Computed values

Al4GeS4 in Pa-3, cubic, neutral sulfur vacancy (VS)
functional: r²SCAN
change of the net moment by a vacancy: 0.00 μB

2H-LiNbSe2 in P63/mmc
functional: r²SCAN
energy of formation: -1.24 eV per atom

HfTe3 in P21/m, monoclinic
functional: LDA
volume: 27.1 Å³ per atom

Nb3Ge2 in P4/mbm, interstitial P
functional: r²SCAN
binding energy of one added P atom: -0.69 eV
volume that one added P atom takes up: 14.6 Å³
change of the cell's net moment with one P atom added: 0.00 μB

In9Co2Ba in P6/mmm, hexagonal
functional: r2SCAN+rVV10
energy of formation: -0.21 eV per atom

BiGd3O3 in C2/m, monoclinic
functional: r²SCAN
computed least direct gap: 0.68 eV
computed band gap with spin-orbit coupling: 0.51 eV

SrRhSi in P4/nmm
functional: r²SCAN
bulk modulus: 41 GPa

ZnMg5O6 in C2/m, monoclinic
functional: r²SCAN
density: 4.18 g/cm³
energy above competing phases: 15 meV/atom
cohesive energy: 4.99 eV/atom

Mg3Si2 in P4/mbm, tetragonal
functional: revTPSS
net moment: 0.00 μB per atom

TaTi4ZrN8 in Amm2, orthorhombic
functional: r²SCAN
bulk modulus: 274 GPa

Pd3Tl2Se2 in R-3m, (0001) surface
functional: RPA, on RPBE's structures
remark: relaxed again to a volume 11% larger than its try's
adsorption energy of OH in the RPA: 0.84 eV
adsorption energy of O in the RPA: 2.03 eV
adsorption energy of O less that of OH in the RPA: 1.19 eV

Al7InCd8Sb8Te8 in P1, triclinic
functional: HSEsol
computed band gap: 1.68 eV

Zn2Ge2AsP3 in C2, monoclinic, (11-1)-oriented surface
functional: r²SCAN
surface energy: 0.83 J/m²

CrSr3N4 in Pbca, orthorhombic
functional: the study of doping limits (r2SCAN, against HSE06's band edges)
n-type doping limit below the conduction-band bottom: -0.73 eV
p-type doping limit above the valence-band top: 0.74 eV
lower doping limit: -0.73 eV

ThLi2Te3 in C2/m, monoclinic
functional: r2SCAN+rVV10
energy of formation: -1.30 eV per atom

Ir3Cr in Pm-3m, cubic
functional: r²SCAN
bulk modulus: 315 GPa